TiN(111)/orthorhombic Hf0.5Zr0.5O2/TiN(111) stack with 5.6 additional O atoms per nm², added Si atom (bonded to 2 O at 1.66 to 1.78 Å and 2 Ti at 2.50 to 2.54 Å; 2.0 Å into the orthorhombic Hf0.5Zr0.5O2 from the electrode's outer plane that the polarization points towards) at Si on Hf's site (2.0 Å into the orthorhombic Hf0.5Zr0.5O2 from the electrode's outer plane that the polarization points towards) in a stack by LAK ΔSCF on r²SCAN geometries (remark: atoms' shifts narrowly missed their lab check; one small model of the interface; the oxide has a head-to-head domain wall; includes a wider rearrangement of the stack; atoms move off their sites; the oxide's binding energies are probably too high) => Fermi-level-referenced Si 2p binding energy (calibrated with one measured line) 100.18 eV